Calculated properties

| Compound | System | Method | Remark | ΔE$_{rxn}$ (separated reactants → adsorbed products) [eV] |
|---|---|---|---|---|
| amorphous HfO$_2$ with 6.7×10¹⁴ OH/cm² | reaction HfCl4 → HfCl3* + Cl* at a full inhibitor layer of pinacolborane (bound by HBpin + H* → BC6H12O2* + H2; 3.3 per nm²), less one molecule per cell,, 1.19 nm² cell | r²SCAN+rVV10 | not checked against measurements; one patch of a glass that a learned potential made | -1.32 |